Task: estimate the Boltzmann equation in r2SCAN+rVV10 result for BeSiSb2 (I-42d) (temperature: 300).
Answer: mean lattice thermal conductivity in r2SCAN with dispersion forces at 300 K 80.3 W/(m K), lattice thermal conductivity in its worst direction at 300 K by the Boltzmann equation in r2SCAN 76.85 W/(m K), ratio of the best direction's lattice thermal conductivity to the worst's at 300 K by the Boltzmann equation in r2SCAN 1.07, mean width of the phonons, as a share of their frequency, at 300 K by the Boltzmann equation in r2SCAN 0.15 % and share of the lattice thermal conductivity that is tunnelling between modes at 300 K by the Boltzmann equation in r2SCAN 0.15 %

Q: What does r2SCAN+rVV10 give for LiYCd2Te4 (P3m1)?
A: The theoretical least direct gap is 1.23 eV.

Q: What does r²SCAN give for ZnPdO2 (P42/mmc)?
A: The theoretical band gap is 0.5 eV.

Q: What does HSE give for Tl2PtSe2 (Pbam)?
A: The theoretical least direct gap is 1.23 eV.

Q: What does r²SCAN give for delafossite CuGaO2 (R-3m)?
A: The mean linear thermal expansion at 300 K in the full quasi-harmonic approximation by r2SCAN is 7.0 10⁻⁶/K, the share of the positive part of the expansion at 300 K that modes with a negative Grüneisen parameter cancel, by r2SCAN is 1 % and the ratio of the lattice thermal conductivity to the linear expansion at 300 K in r2SCAN is 4.32 MW/m.

Q: What does r²SCAN give for Ti3N2Se (P-6m2)?
A: The density is 5.90 g/cm³, the cohesive energy is 5.88 eV/atom and the states at Fermi level is 0.712 per eV per atom.

Q: What does r²SCAN give for cubic perovskite SrHfO3 (210)?
A: The surface energy is 1.5 J/m2.

Q: What does the bands' velocities (r2SCAN, with PBEsol's spin-orbit correction) give for Hf4InGaC2 (R3m)?
A: The plasma energy in r2SCAN, with any correction for spin-orbit coupling is 3.24 eV.

Q: What does r2SCAN+rVV10 give for Cs4Pd (P-6m2) (remark: the magnetic order is undecided)?
A: The net moment is 0.1 μB/atom.

Q: What does r2SCAN+U, with independent particles give for delafossite CuFeO2 (gap: own, wavelength: 365, period: 100, width: 30, height: 150)?
A: The film's refractive index n at 365 nm is 2.84 and the film's extinction coefficient k at 365 nm is 1.14.

Q: What does r²SCAN give for NaC6 (Immm)?
A: The energy of formation is 0.0 eV/atom.

Task: estimate the r²SCAN result for BaLaThTe3 (P3m1).
Answer: energy of formation -1.7 eV/atom